{"compound": "Ba3Ni2P4", "space_group": "C2/m", "method": "r²SCAN", "theoretical Eg [eV]": 0.00}
{"compound": "In2Ga", "space_group": "I4/mcm", "method": "r²SCAN", "remark": "metallic, and in good metals electrons carry most of the heat", "ratio of bulk modulus to shear modulus": 9.92, "compressional wave velocity [km s⁻¹]": 2.73, "vt [km s⁻¹]": 0.81, "average sound speed v_avg [km s⁻¹]": 0.93, "characteristic Debye temperature Θ [K]": 96, "κph,min [W/(m·K)]": 0.29}
{"compound": "Sc6NiPd5", "space_group": "Immm", "method": "r²SCAN", "average partial charge on scandium by Bader partitioning [e]": 1.58, "average partial charge on nickel by Bader partitioning [e]": -1.43, "average partial charge on palladium by Bader partitioning [e]": -1.61}
{"compound": "CsAgGa2Cl8", "space_group": "P-3", "method": "r2SCAN+rVV10", "theoretical Eg [eV]": 3.57}
{"compound": "Ti5Nb2Co2Zn", "space_group": "P4/mbm", "method": "r²SCAN", "magnetic moment per atom [Bohr magnetons per atom]": 0.00}
{"compound": "CuNi9O10", "space_group": "P-1", "method": "r2SCAN+U", "bulk elastic modulus [GPa]": 209}
{"compound": "RbNa2AcCl6", "space_group": "R3", "method": "r2SCAN+rVV10", "convex hull distance ΔE_hull [meV atom⁻¹]": 88, "cohesive energy per atom [eV per atom]": 3.92, "volumetric mass density [g/cm3]": 3.22, "E_form (SOC) [eV per atom]": -2.436}
{"compound": "La2Ir5Cu5", "space_group": "Pmmm", "method": "r²SCAN", "450 nm reflectance [%]": 54, "550 nm reflectance [%]": 61, "633 nm reflectance [%]": 64, "650 nm reflectance [%]": 64}